DFT results

Y3CrO6 [R-3], temperature: 300, grain: 20, mass of: Cr, mass: 101.1 | Boltzmann equation in r²SCAN, with Cr's mass set to 101.1 | mean phonon Γ/ω at room temperature (r2SCAN BTE, atomic mass of one species altered): 1.27 % | coherence fraction κC/(κP + κC) at room temperature from r2SCAN BTE calculations with one element's mass modified: 3.42 % | 4-phonon to total scattering rate ratio τ_4ph⁻¹/τ_tot⁻¹ for heat-carrying modes with one element's mass rescaled (phonon BTE, r2SCAN, 300 K): 1.9 % | mean free path Λ50 at which the normalized cumulative κ_lat reaches 0.5 (r²SCAN BTE, one element's mass modified, T = 300 K): 104.5 nm
cubic AlAs | DD-r²SCANH with spin-orbit coupling | theoretical band gap: 2.2 eV; vs expt.: band gap = 2.16 eV (approximate)
Sc6Zr2O(10-10) surface [P-3m1] | r2SCAN meta-GGA | surface energy γ: 1.4 J m⁻²
Hg4SeS3 [R3m] | r2SCAN meta-GGA | volume: 27 Å³/atom